Calculations on ZnCdSn4O6 (space group Pm) with DFT-PBEsol yield a reciprocal of the direction-averaged inverse hole effective mass of 1.696 mₑ.
With MGGAC, we obtain for Pb2AuO2I (space group R-3m) a reciprocal of the direction-averaged inverse hole effective mass of 0.972 mₑ.
Calculations on AlB3N4 (space group Amm2) with DFT-r2SCAN yield a reciprocal of the direction-averaged inverse hole effective mass of 1.144 mₑ.
With DFT (LDA), we obtain for Ga2Se2Te (space group I41md) (+1.5% biaxial strain parallel to (001)) a reciprocal of the direction-averaged inverse hole effective mass of 0.369 mₑ, a strain energy of 2.513 meV/atom and a mean biaxial stress (tension positive) of 0.940 GPa.
Calculations on C2CdN2 (space group P42/mnm) with GLLB-SC yield a reciprocal of the direction-averaged inverse hole effective mass of 1.238 mₑ.
Calculations on RbAlP (space group C2/m) (+1.6% uniaxial strain along [010]) with GLLB-SC yield a reciprocal of the direction-averaged inverse hole effective mass of 0.566 mₑ.
With rMGGAC, we obtain for Be2Br3I (space group Cm) (remark: doubtful) a reciprocal of the direction-averaged inverse hole effective mass of 4.104 mₑ.
With DFT (LDA), we obtain for Sn2Nb2O7 (space group C2/m) a reciprocal of the direction-averaged inverse hole effective mass of 0.617 mₑ.